Computed values

formula, space group, system, functional, median free path (heat carriers) [nm], median speed (heat carriers) [km/s], median lifetime (heat carriers) [ps]
sodium aluminum tungstate (NaAlW2O8), #15, T = 300 K, r2SCAN, 7.3, 2.0, 3.2
NiSb2O4, #135, T = 300 K, r2SCAN+U, 16, 1.9, 8.4
sodium manganese telluride (Na2MnTe2), #72, T = 300 K, r2SCAN+rVV10, 23, 1.4, 14
CaSn2O3, Pnma, at 300 K, r2SCAN+rVV10, 66, 2.0, 30